DFT results

Calculations on a film with its surfaces parallel to the (110) planes of intermetallic Rh8Pt (film thickness ~11 Å, {100}-oriented with respect to the parent cubic axes, Au in place of the outermost Rh) with optB88-vdW yield an electron work function of 5.6 eV.
With DFT-r2SCAN, we obtain for the (001) surface plane of monoclinic intermetallic Mg8Rh2Au [C2/m] (6.2 Å thin film) an electron work function of 3.4 eV.